r²SCAN+rVV10 run on H-covered Si(110) surface, loss peak (mostly the Si-H stretch of SiH bonded to Ge and two Si) in the infrared difference spectrum (after less before, reacting groups only, field normal to the surface, 20 cm-1 line width) of the step H* + H* → H2(g) (at two bonded surface atoms (Ge-H and Ge-H)), 1.3 nm² cell (remark: not checked against measurements; the product may have lower forms) finished: integrated IR intensity of a single line as high as the loss peak, per cell = 11 km/mol
r²SCAN+rVV10 run on a-InGaZnO4 with 6.9 surface OH sites per nm², loss peak (mostly the antisymmetric deformation of CH3 bonded to C) in the infrared difference spectrum (after less before, reacting groups only, field normal to the surface, 20 cm-1 line width) of the step O-H* + O-ZnEt* → (O)2Zn* + C2H6 (earlier: ZnEt2 binds at O-H and loses Et as C2H6), 1.2 nm² cell (remark: not checked against measurements; one small patch, and a learned potential made the glass; the product may have lower forms) finished: integrated IR intensity of a single line as high as the loss peak, per cell = 1.5 km/mol
r²SCAN+rVV10 run on hydroxylated α-Al2O3(0001) with a bridging OH density of 15.3 nm⁻², loss peak (mostly the antisymmetric deformation of CH3 bonded to Si) in the infrared difference spectrum (after less before, reacting groups only, field normal to the surface, 20 cm-1 line width) of the step O-SiMe3* + ZnEt2 → O-ZnEt* + SiMe3Et (earlier: SiMe3(NMe2) binds at O-H and loses NMe2 as HNMe2), 1.4 nm² cell (remark: not checked against measurements; the product may have lower forms) finished: integrated IR intensity of a single line as high as the loss peak, per cell = 8.3 km/mol
r²SCAN+rVV10 run on bare Ru(0001), loss peak (mostly the Si-H stretch of SiH bonded to three Ru) in the infrared difference spectrum (after less before, reacting groups only, field normal to the surface, 20 cm-1 line width) of the step SiH3* → SiH2* + H* (earlier: SiH4 dissociates at its bond to H), 1.0 nm² cell (remark: not checked against measurements; other bonds also changed, which the equation doesn't show; the product may have lower forms) finished: integrated IR intensity of a single line as high as the loss peak, per cell = 31 km/mol